Calculated properties

TiVSnS6 (R3), sheet, 1 layer
functional: rev-vdW-DF2
formation energy per atom: -0.83 eV per atom

Cl2Ti (Fmm2, #42), 2D sheet, 4-layer-thick film
functional: HSE06+D3
calculated E_g^dir: 1.629 eV